compound & symmetry & case & method & remark & result \\
\hline
V6GeSb & Pm-3, No. 200 & Zn at the Ge position, 1 in 4 & r2SCAN meta-GGA & - & density of states within about 0.4 eV of the Fermi level 1.136 states/eV per atom \\
Y4InS2 & P21/m, No. 11 & Sn at the In position, 1 in 4 & DFT-LDA & - & density of states within about 0.4 eV of the Fermi level 0.649 states/eV per atom \\
SrCu2Sn2 & P-1, No. 2 & - & MVS & - & density of states within about 0.4 eV of the Fermi level 0.351 states/eV per atom \\
Hf2GeN & P63/mmc, No. 194 & O at the N position, 1 in 8 & DFT (PBEsol) & - & density of states within about 0.4 eV of the Fermi level 0.402 states/eV per atom \\
Ti5NbRu6 & Immm & - & r2SCAN+SOC & - & density of states within about 0.4 eV of the Fermi level 0.402 states/eV per atom \\
LaVNiP2 & I-4m2, No. 119 & neutral vacant La site, 25-atom cell & DFT (PBEsol) & - & density of states within about 0.4 eV of the Fermi level 0.731 states/eV per atom; spin polarisation near the Fermi level 9.55 %; net spin moment of the cell 4.548 μB; largest spin moment on one atom 0.719 μB \\
Ag7Sn & Fm-3m & - & HSE06 hybrid DFT & doubtful & density of states within about 0.4 eV of the Fermi level 0.242 states/eV per atom \\
MnSn2SbO8 & Cmmm & Bi substituting for Sn, 1 in 4 & PBEsol+SOC & - & density of states within about 0.4 eV of the Fermi level 0.145 states/eV per atom; net spin moment of the cell 6.994 μB; largest spin moment on one atom 3.519 μB; largest orbital moment on one atom, in size 0.025 μB \\
MgZr2Ir3 & P4/mmm, No. 123 & Pt at the Ir position (next to 6 Ir, 4 Mg and 4 Zr), 1 in 12 & DFT (PBEsol) & - & density of states within about 0.4 eV of the Fermi level 0.535 states/eV per atom \\
BaNb7O9 & P4/mmm, No. 123 & Cd at the Nb position (site 3 of 3), 14.3% Cd & HSE12s & - & density of states within about 0.4 eV of the Fermi level 0.190 states/eV per atom \\
L12 Ni3Fe & - & Al at the Fe position, 1 in 8 & r2SCAN meta-GGA & - & density of states within about 0.4 eV of the Fermi level 0.584 states/eV per atom; spin polarisation near the Fermi level -52.21 %; net spin moment of the cell 37.74 μB; largest spin moment on one atom 3.210 μB \\
PdCuAg3Au3 & C2 & - & r2SCAN meta-GGA & - & density of states within about 0.4 eV of the Fermi level 0.308 states/eV per atom; energy of mixing from PdCuAu6 and PdCuAg6 in the I4/mmm structure -44.99 meV/atom \\